DFT-r2SCAN run on Ga3Rh4Sc (R-3m), Ni at the Rh position (Ni_Rh) (8-fold site), 1 in 16 finished: DOS within ~0.4 eV of E_F = 0.348 states/eV per atom
PBEsol+DMFT run on GaAu2Mn (Fm-3m), neutral antisite Mn on the Au sublattice (Mn_Au), 32-atom cell finished: max. long-lived d moment (PM state) = 3.809 μ_B, largest instantaneous d-shell moment m_inst = 3.899 μ_B
TASK run on Al2GaAsSb2 (I-4m2), (100) facet, 10.6 Å film finished: CBM depth below vacuum = 3.8 eV
HISS run on Au2Cu2SnSb (I4mm), (100) surface, 8.3 Å film finished: theoretical band gap = 0.0 eV
vdW-DF-cx run on ZnNiY2, film with its surfaces parallel to the (110) planes, about 10 Å thick finished: DOS within ~0.2 eV of E_F = 0.755 states/eV per atom
DFT-r2SCAN run on VAgK2Cl6 (P-3m1), (10-10) facet, 17.8 Å film finished: maximum local spin moment = 1.834 μ_B
SevenNet-l3i5 (machine-learned potential) run on Sr2Zn6In (P-3m1) finished: bulk modulus = 40 GPa
rVV10 run on ReNb3Se8 (Cm) finished: DOS within ~0.4 eV of E_F = 0.442 states/eV per atom, spin polarisation in the vicinity of the Fermi level = -1.04 %, maximum local spin moment = 0.295 μ_B